uncharged OV defect in a (+0.5, +0.5, 0)%-strained 3C-SiC crystal / ΔSCF r²SCAN / zero-phonon line 1.119 eV
negatively charged NV center in diamond at a strain of (+2%, +2%, +2%) / r²SCAN / zero-phonon line 1.867 eV / Huang-Rhys factor S 2.34 / Stark dipole along z 2.14 D
C_B(-1,0) C_B(1,1) C_N(0,0) C_N(1,0) defect in hBN under (−1, −1)% strain / ΔSCF with r²SCAN (spin-purified singlet) / zero-phonon line 2.244 eV
uncharged OV defect in a (+0.8, +0.8, 0)%-strained 3C-SiC crystal / ΔSCF r²SCAN / zero-phonon line 1.092 eV